Relaxed structures from a DFT study of the As vacancy at the Ga core of the Frank partial of vacancy type in GaAs (F-43m)

They can include metastable forms and reference structures, such as a clean host or a free molecule. Learned potentials proposed many of the starting structures, and made any amorphous part.

The defect in the dipole's cell (As307Ga308, net moment 1 μB), relaxed in r2SCAN:
615
Lattice="21.3215 -21.2769 -1.8854 20.0624 21.2769 1.9412 0 0 16.0337" pbc="T T T"
Ga 26.27 -11.058 0.043
Ga 28.471 -7.618 0.02
As 33.046 -7.45 0.017
Ga 7.86 -6.643 0.043
Ga 35.245 -6.239 0.036
As 28.51 -5.202 0.037
As 7.913 -4.173 0.033
As 35.26 -3.709 -0.008
Ga 10.277 -3.616 -0.029
Ga 3.35 -2.959 0.03
Ga 37.627 -2.846 0.047
As 3.499 -0.474 0.043
As 37.729 -0.346 0.044
As 19.111 -18.34 0.088
Ga 21.494 -17.581 0.094
As 21.578 -15.119 0.074
Ga 23.933 -14.345 0.066
Ga 16.94 -14.098 0.076
As 23.953 -11.884 0.058
As 16.994 -11.632 0.072
Ga 19.34 -10.945 0.069
Ga 12.424 -10.4 0.077
As 26.247 -8.604 0.053
As 19.373 -8.494 0.068
As 12.441 -7.946 0.091
Ga 21.695 -7.752 0.061
Ga 14.809 -7.386 0.062
As 21.713 -5.306 0.062
As 14.847 -4.954 0.065
Ga 24.014 -4.536 0.056
Ga 17.193 -4.322 0.073
As 24.163 -2.105 0.054
As 17.251 -1.904 0.096
Ga 19.567 -1.171 0.077
Ga 26.455 -1.229 0.074
Ga 12.706 -0.592 0.101
Ga 14.958 2.125 0.224
As 12.603 1.74 0.878
As 31.843 -4.267 1.831
Ga 9.47 7.56 1.8
As 7.356 6.176 1.947
As 14.084 7.669 1.93
As 9.528 10.015 1.891
Ga 11.671 11.343 1.913
Ga 27.457 -14.295 2.043
As 27.469 -11.795 2.049
Ga 29.677 -10.619 2.021
As 29.754 -8.16 2.02
Ga 31.905 -6.777 2.039
As 25.16 -5.328 2.047
As 4.502 -3.839 2.032
Ga 6.891 -3.169 2.035
Ga 34.038 -2.976 1.996
As 7.174 -0.655 2.026
As 34.102 -0.322 2.017
Ga 4.814 0.314 2.023
Ga 38.962 0.456 2.047
Ga 31.91 0.932 1.971
As 23.003 1.172 2.048
Ga 25.316 1.939 2.039
As 4.969 2.815 2.013
As 32.156 3.439 1.985
Ga 7.376 3.602 2.024
Ga 34.535 4.038 2.018
As 25.312 4.347 2.021
Ga 27.663 4.896 2.001
Ga 20.828 5.302 2.03
As 34.643 6.524 2.011
As 27.728 7.337 1.995
As 20.843 7.742 1.997
Ga 30.101 7.862 2.003
Ga 23.159 8.474 1.996
Ga 16.331 8.594 1.968
As 30.119 10.319 1.997
As 23.183 10.919 1.983
As 16.297 11.036 1.955
Ga 25.524 11.597 1.987
Ga 18.605 11.871 1.967
As 25.558 14.046 1.977
As 18.625 14.327 1.955
Ga 20.968 15.103 1.966
As 21.04 17.564 1.957
As 22.682 -18.409 2.102
Ga 17.937 -17.488 2.087
As 25.116 -15.151 2.072
As 18.058 -15.01 2.079
Ga 20.418 -14.278 2.079
As 20.469 -11.815 2.072
As 13.54 -11.332 2.07
Ga 22.804 -11.049 2.065
Ga 15.892 -10.713 2.075
As 22.823 -8.592 2.066
As 15.917 -8.262 2.077
Ga 25.128 -7.776 2.059
As 8.953 -7.568 2.055
Ga 18.263 -7.618 2.073
Ga 11.302 -6.96 2.065
As 18.295 -5.181 2.078
As 11.323 -4.477 2.072
Ga 20.611 -4.452 2.069
Ga 27.42 -4.387 2.059
Ga 13.732 -4.11 2.071
As 20.701 -2.016 2.067
As 27.703 -1.977 2.084
As 13.711 -1.716 2.081
Ga 23.015 -1.258 2.054
Ga 16.089 -1.069 2.089
As 16.26 1.324 2.1
Ga 18.529 2.097 2.068
As 18.538 4.528 2.05
Ga 13.993 5.274 2.133
As 11.572 4.746 2.545
As 12.749 1.501 3.394
As 10.849 6.88 3.675
Ga 29.577 -1.699 3.827
Ga 30.564 -3.885 3.931
Ga 12.888 8.291 3.914
As 12.877 10.726 3.929
As 15.125 14.267 3.935
As 17.497 17.602 3.942
As 19.976 20.875 3.949
As 12.443 -7.933 4.045
Ga 28.519 -7.602 4.024
As 28.519 -5.205 4.048
As 35.263 -3.734 4.025
Ga 3.351 -2.964 4.029
Ga 37.626 -2.849 4.05
Ga 26.354 -1.279 4.022
As 3.505 -0.48 4.002
As 37.716 -0.351 4.046
Ga 1.167 0.395 3.995
As 30.551 0.496 3.987
Ga 35.368 0.515 4.019
Ga 15.044 2.121 4.036
As 35.619 3.048 4.019
Ga 3.75 3.648 3.999
As 28.736 4.099 4.035
As 21.919 4.449 4.041
Ga 31.125 4.454 4.008
Ga 24.228 5.183 4.041
As 31.209 6.92 4.004
Ga 33.568 7.485 4.016
As 24.271 7.614 4.001
As 17.433 7.788 3.993
Ga 26.613 8.26 3.979
Ga 19.731 8.589 4.002
As 26.639 10.698 3.983
As 19.741 11.037 3.979
Ga 29.011 11.248 3.998
Ga 15.117 11.788 3.954
Ga 22.069 11.794 3.984
As 22.112 14.251 3.973
Ga 24.467 14.963 3.983
Ga 17.45 15.133 3.956
Ga 19.868 18.398 3.956
As 19.109 -18.342 4.095
Ga 21.495 -17.583 4.105
As 21.578 -15.12 4.085
Ga 23.934 -14.345 4.079
Ga 16.939 -14.103 4.079
As 23.956 -11.88 4.069
As 16.994 -11.638 4.076
Ga 26.27 -11.047 4.052
Ga 19.339 -10.949 4.076
Ga 12.43 -10.386 4.057
As 26.28 -8.588 4.055
As 19.369 -8.499 4.077
Ga 21.691 -7.757 4.071
As 33.063 -7.46 4.054
Ga 14.808 -7.365 4.087
Ga 7.851 -6.638 4.059
Ga 35.264 -6.257 4.06
As 21.714 -5.314 4.069
As 14.839 -4.928 4.098
Ga 24.017 -4.548 4.054
Ga 17.19 -4.317 4.083
As 7.898 -4.165 4.064
As 24.084 -2.117 4.083
As 17.253 -1.898 4.075
Ga 19.571 -1.163 4.064
Ga 12.711 -0.785 4.14
As 26.397 1.111 4.052
As 19.569 1.268 4.099
Ga 21.872 2.014 4.053
As 8.556 2.611 4.052
As 15.168 4.516 4.096
Ga 17.431 5.354 4.053
Ga 10.266 -3.641 4.179
Ga 8.249 0.109 4.152
Ga 11.03 3.092 4.26
As 10.354 -1.223 4.819
Ga 28.616 1.801 4.773
Ga 9.556 7.327 5.796
As 9.591 9.876 5.839
As 7.347 6.143 5.908
As 13.987 7.539 5.95
Ga 11.673 11.32 5.933
As 27.485 -11.811 6.044
Ga 29.713 -10.677 5.968
As 29.772 -8.2 6.008
Ga 31.881 -6.779 6.05
As 31.89 -4.269 5.977
As 4.466 -3.856 6.043
Ga 34.069 -2.948 6.035
As 27.768 -1.96 6.035
As 34.138 -0.335 6.032
Ga 4.668 0.335 6.032
Ga 31.946 0.865 5.996
Ga 25.234 1.899 6.04
As 4.954 2.818 6.002
As 32.157 3.406 6.008
Ga 7.378 3.596 6.024
Ga 34.528 4.024 6.019
As 25.346 4.33 6.029
Ga 27.674 5.05 6.017
Ga 20.81 5.293 6.046
As 34.645 6.513 6.019
As 27.71 7.448 6.007
As 20.852 7.736 6.004
Ga 30.106 7.874 6.003
Ga 16.243 8.528 5.987
Ga 23.167 8.476 6.005
As 30.128 10.33 6.002
As 23.182 10.919 5.992
As 16.269 10.992 5.967
Ga 25.528 11.576 5.995
Ga 18.582 11.847 5.979
As 25.555 14.032 5.991
As 18.614 14.31 5.965
Ga 20.959 15.093 5.973
As 21.039 17.556 5.962
As 22.694 -18.407 6.112
Ga 17.94 -17.482 6.094
As 25.135 -15.151 6.079
As 18.059 -15.004 6.086
Ga 20.419 -14.273 6.086
Ga 27.492 -14.316 6.054
As 20.473 -11.81 6.08
As 13.531 -11.309 6.074
Ga 22.808 -11.043 6.072
Ga 15.892 -10.724 6.079
As 22.837 -8.585 6.07
As 15.917 -8.28 6.079
Ga 25.148 -7.767 6.057
As 8.968 -7.576 6.06
Ga 18.26 -7.623 6.08
Ga 11.352 -7.089 6.078
As 25.166 -5.316 6.056
As 18.292 -5.188 6.083
As 11.409 -4.662 6.086
Ga 20.608 -4.459 6.073
Ga 27.428 -4.383 6.053
Ga 13.744 -4.006 6.105
Ga 6.833 -3.17 6.066
As 20.659 -2.024 6.086
As 13.859 -1.562 6.148
Ga 22.969 -1.262 6.08
Ga 16.208 -1.022 6.096
As 6.926 -0.64 6.087
Ga 38.965 0.454 6.052
As 22.951 1.164 6.06
As 16.058 1.382 6.145
Ga 18.393 2.116 6.087
As 18.507 4.543 6.079
Ga 13.896 5.089 6.083
As 12.111 3.44 6.393
Ga 28.627 1.819 7.248
As 10.385 -1.186 7.346
As 10.703 6.866 7.854
Ga 12.822 8.216 7.949
As 12.861 10.678 7.948
As 17.494 17.602 7.947
Ga 28.537 -7.638 8.027
As 28.527 -5.228 8.048
As 7.913 -4.173 8.05
Ga 30.559 -3.888 8.006
Ga 10.277 -3.616 7.988
Ga 3.349 -2.961 8.047
Ga 29.558 -1.703 7.959
Ga 26.396 -1.24 8.002
Ga 8.335 0.206 7.967
Ga 1.166 0.397 8.032
As 30.552 0.489 8.002
Ga 35.374 0.527 8.039
As 26.419 1.141 8.034
As 35.623 3.055 8.023
Ga 3.77 3.649 8.006
As 28.742 4.111 8.002
As 21.924 4.45 8.046
Ga 31.128 4.476 7.998
Ga 24.23 5.184 8.015
As 31.21 6.936 8.008
Ga 33.567 7.504 8.014
As 24.269 7.615 8.014
As 17.436 7.793 7.994
Ga 26.61 8.264 8.03
Ga 19.734 8.587 7.999
As 26.636 10.698 8.011
As 19.736 11.035 7.989
Ga 29.007 11.244 8.005
Ga 15.1 11.768 7.967
Ga 22.064 11.789 7.994
As 22.098 14.244 7.985
As 15.127 14.253 7.96
Ga 24.451 14.95 7.99
Ga 17.451 15.13 7.968
Ga 19.871 18.402 7.962
As 19.998 20.879 7.954
As 19.113 -18.335 8.099
Ga 21.498 -17.577 8.107
As 21.583 -15.114 8.089
Ga 23.939 -14.339 8.08
Ga 16.946 -14.092 8.089
As 23.965 -11.877 8.072
As 16.997 -11.628 8.086
Ga 26.285 -11.05 8.052
Ga 19.343 -10.943 8.083
Ga 12.424 -10.4 8.092
As 26.287 -8.592 8.056
As 19.375 -8.493 8.083
As 12.44 -7.945 8.107
Ga 21.698 -7.753 8.073
Ga 14.808 -7.385 8.079
As 33.056 -7.442 8.072
Ga 7.86 -6.644 8.06
Ga 35.264 -6.251 8.081
As 21.717 -5.308 8.076
As 14.846 -4.954 8.082
Ga 24.022 -4.547 8.059
Ga 17.191 -4.322 8.088
As 35.274 -3.723 8.057
Ga 37.637 -2.845 8.065
As 24.123 -2.114 8.076
As 17.244 -1.903 8.116
Ga 19.557 -1.168 8.098
Ga 12.706 -0.589 8.117
As 3.5 -0.475 8.059
As 37.719 -0.348 8.058
As 19.571 1.263 8.062
Ga 21.87 2.016 8.062
As 8.589 2.82 8.052
As 15.104 4.543 8.134
Ga 17.384 5.361 8.089
Ga 14.955 2.135 8.245
Ga 10.734 4.359 8.174
As 12.601 1.743 8.894
Ga 9.468 7.566 9.813
As 9.528 10.023 9.905
Ga 11.673 11.345 9.946
Ga 29.681 -10.643 10.047
Ga 27.421 -4.413 10.048
As 31.944 -4.281 10.025
As 4.502 -3.839 10.049
As 7.174 -0.655 10.043
As 34.1 -0.272 10.048
Ga 4.814 0.314 10.039
Ga 31.898 0.987 10.006
Ga 25.31 1.941 10.047
As 4.969 2.816 10.029
As 32.163 3.475 10.019
Ga 7.376 3.603 10.039
Ga 34.545 4.052 10.017
As 25.308 4.349 10.039
Ga 27.653 4.912 10.031
Ga 20.828 5.304 10.049
As 7.357 6.179 9.962
As 34.649 6.534 10.018
As 27.727 7.347 10.019
As 14.07 7.694 9.972
As 20.843 7.743 10.015
Ga 30.102 7.864 10.014
Ga 23.159 8.475 10.016
Ga 16.325 8.602 9.994
As 30.12 10.32 10.011
As 23.183 10.919 10.001
As 16.284 11.045 9.987
Ga 25.525 11.594 10.007
Ga 18.596 11.872 9.991
As 25.558 14.044 9.996
As 18.614 14.328 9.985
Ga 20.961 15.102 9.988
As 21.037 17.562 9.973
As 22.681 -18.407 10.118
Ga 17.958 -17.466 10.1
As 25.115 -15.152 10.088
As 18.069 -14.993 10.094
Ga 20.428 -14.268 10.094
Ga 27.456 -14.299 10.06
As 20.477 -11.806 10.087
As 27.466 -11.799 10.066
As 13.543 -11.33 10.085
Ga 22.812 -11.045 10.077
Ga 15.895 -10.71 10.09
As 22.834 -8.587 10.075
As 15.918 -8.26 10.093
As 29.756 -8.182 10.053
Ga 25.146 -7.779 10.062
As 8.954 -7.569 10.071
Ga 18.265 -7.617 10.087
Ga 11.303 -6.962 10.082
Ga 31.887 -6.807 10.099
As 25.155 -5.326 10.067
As 18.294 -5.18 10.092
As 11.323 -4.478 10.089
Ga 20.609 -4.451 10.08
Ga 13.732 -4.109 10.088
Ga 6.892 -3.169 10.052
Ga 34.107 -2.882 10.071
As 20.694 -2.015 10.087
As 27.774 -1.98 10.064
As 13.708 -1.714 10.099
Ga 23.003 -1.25 10.075
Ga 16.085 -1.068 10.108
Ga 38.966 0.462 10.059
As 22.999 1.176 10.067
As 16.258 1.325 10.117
Ga 18.526 2.099 10.088
As 18.538 4.53 10.068
Ga 13.989 5.294 10.164
As 11.568 4.759 10.571
As 12.746 1.505 11.41
As 10.842 6.897 11.697
Ga 30.411 -3.873 11.826
Ga 3.351 -2.962 12.045
Ga 26.375 -1.253 12.024
As 3.504 -0.478 12.018
Ga 1.167 0.397 12.011
As 30.594 0.506 12.044
Ga 35.413 0.591 12.02
As 35.639 3.1 12.023
Ga 3.749 3.648 12.015
Ga 31.128 4.485 12.032
As 31.21 6.941 12.023
Ga 33.574 7.488 12.03
As 24.273 7.613 12.02
As 17.433 7.788 12.011
Ga 12.869 8.331 11.958
Ga 26.616 8.255 12.009
Ga 19.732 8.589 12.02
As 26.641 10.694 12.006
As 12.84 10.78 11.998
As 19.741 11.037 11.997
Ga 29.011 11.247 12.014
Ga 15.1 11.8 11.991
Ga 22.069 11.794 12.002
As 15.097 14.28 12.002
As 22.113 14.251 11.991
Ga 24.468 14.964 12
Ga 17.434 15.138 11.989
As 17.491 17.607 11.964
Ga 19.865 18.399 11.973
As 19.977 20.877 11.961
As 19.111 -18.332 12.113
Ga 21.496 -17.581 12.122
As 21.578 -15.118 12.103
Ga 23.933 -14.347 12.096
Ga 16.947 -14.095 12.097
As 23.95 -11.884 12.086
As 16.998 -11.631 12.092
Ga 26.264 -11.058 12.071
Ga 19.344 -10.944 12.091
Ga 12.431 -10.389 12.075
As 26.261 -8.6 12.071
As 19.373 -8.495 12.09
As 12.444 -7.935 12.063
Ga 21.696 -7.755 12.08
Ga 28.511 -7.661 12.061
Ga 14.808 -7.366 12.104
Ga 7.853 -6.639 12.076
Ga 35.203 -6.209 12.117
As 21.707 -5.311 12.082
As 28.471 -5.256 12.088
As 14.839 -4.928 12.115
Ga 24.007 -4.55 12.068
Ga 17.19 -4.318 12.099
As 7.898 -4.165 12.081
As 35.246 -3.681 12.108
Ga 37.624 -2.834 12.08
As 24.108 -2.118 12.083
As 17.254 -1.899 12.092
Ga 29.538 -1.645 12.072
Ga 19.571 -1.164 12.086
As 37.731 -0.337 12.061
As 26.416 1.129 12.059
As 19.569 1.267 12.116
Ga 21.871 2.015 12.074
Ga 15.041 2.121 12.052
As 8.555 2.612 12.068
As 28.745 4.096 12.055
As 21.92 4.449 12.059
As 15.169 4.516 12.113
Ga 24.229 5.182 12.062
Ga 17.432 5.354 12.071
As 32.937 -7.307 12.227
Ga 10.266 -3.641 12.196
Ga 12.709 -0.781 12.158
Ga 8.248 0.11 12.168
Ga 11.027 3.096 12.277
As 10.353 -1.222 12.837
Ga 28.638 1.801 12.801
Ga 9.552 7.336 13.821
As 7.345 6.144 13.928
As 9.589 9.891 13.878
Ga 29.684 -10.702 14.004
As 34.22 -0.182 14.048
Ga 4.667 0.336 14.049
As 4.952 2.818 14.019
As 32.167 3.451 14.03
Ga 7.376 3.597 14.041
Ga 34.546 4.04 14.042
As 25.351 4.324 14.046
As 34.652 6.525 14.038
As 27.716 7.423 14.033
As 13.987 7.538 13.965
As 20.856 7.734 14.02
Ga 30.104 7.879 14.026
Ga 16.244 8.527 14.005
Ga 23.169 8.475 14.022
As 30.127 10.333 14.021
As 23.185 10.917 14.008
As 16.271 10.991 13.985
Ga 11.629 11.424 14.014
Ga 25.53 11.578 14.013
Ga 18.582 11.848 13.996
As 25.557 14.032 14.007
As 18.615 14.311 13.984
Ga 20.96 15.095 13.99
As 21.038 17.558 13.977
As 22.691 -18.408 14.131
Ga 17.952 -17.469 14.118
As 25.128 -15.157 14.098
As 18.063 -14.995 14.106
Ga 20.421 -14.27 14.105
Ga 27.483 -14.327 14.075
As 20.471 -11.808 14.098
As 27.463 -11.826 14.068
As 13.532 -11.311 14.093
Ga 22.804 -11.045 14.09
Ga 15.892 -10.724 14.097
As 22.825 -8.588 14.086
As 15.919 -8.279 14.096
As 29.722 -8.239 14.063
Ga 25.133 -7.778 14.079
As 8.968 -7.576 14.078
Ga 18.263 -7.622 14.097
Ga 11.353 -7.09 14.095
As 25.13 -5.327 14.075
As 18.292 -5.187 14.1
As 11.409 -4.662 14.103
Ga 20.607 -4.457 14.092
Ga 27.382 -4.41 14.086
Ga 13.745 -4.007 14.121
As 4.466 -3.854 14.058
Ga 6.833 -3.17 14.082
Ga 34.011 -2.727 14.072
As 20.678 -2.024 14.097
As 27.735 -1.98 14.056
Ga 22.997 -1.265 14.1
Ga 16.208 -1.027 14.112
As 6.925 -0.639 14.104
Ga 38.971 0.464 14.072
Ga 31.999 0.935 14.052
As 22.958 1.161 14.075
Ga 25.242 1.894 14.059
Ga 18.394 2.113 14.104
As 18.51 4.539 14.094
Ga 27.688 5.017 14.054
Ga 13.894 5.087 14.097
Ga 20.812 5.291 14.064
Ga 31.623 -6.57 14.241
As 13.858 -1.563 14.164
As 16.059 1.377 14.158
As 12.111 3.437 14.41
Ga 30.068 -2.036 15.33
Ga 28.666 1.719 15.275
As 10.384 -1.186 15.363
Ga 30.815 -4.428 15.511
As 10.702 6.863 15.872
Ga 8.334 0.206 15.984
As 30.593 0.3 15.98
Ga 3.767 3.645 16.025
As 28.764 4.038 16.026
Ga 31.132 4.488 16.025
Ga 24.233 5.178 16.033
As 31.208 6.942 16.03
Ga 33.568 7.5 16.038
As 24.271 7.611 16.03
As 17.442 7.786 16.005
Ga 12.82 8.215 15.958
Ga 26.612 8.26 16.046
Ga 19.738 8.585 16.013
As 12.864 10.68 15.96
As 26.636 10.695 16.027
As 19.742 11.033 16.001
Ga 29.006 11.244 16.025
Ga 15.101 11.775 15.98
Ga 22.068 11.79 16.008
As 22.103 14.245 15.998
As 15.125 14.26 15.967
Ga 24.454 14.953 16.004
Ga 17.449 15.136 15.981
As 17.498 17.609 15.967
Ga 19.874 18.405 15.979
As 20 20.882 15.971
Ga 1.164 0.396 16.051
Ga 35.405 0.573 16.092
As 26.426 1.144 16.051
As 19.575 1.26 16.077
Ga 21.875 2.012 16.079
As 8.586 2.819 16.068
As 35.637 3.086 16.058
As 21.926 4.447 16.062
As 15.11 4.53 16.141
Ga 17.387 5.355 16.103
Ga 10.731 4.356 16.186
